Calculated properties

formula; space group; theory; mean atoms-in-molecules (AIM) charge on Mn [e]; mean atoms-in-molecules (AIM) charge on Rh [e]; mean atoms-in-molecules (AIM) charge on Ga [e]; mean atoms-in-molecules (AIM) charge on Ge [e]
Mn₂Rh₄GaGe; R-3m, #166; r2SCAN; 0.87; -0.66; 0.54; 0.35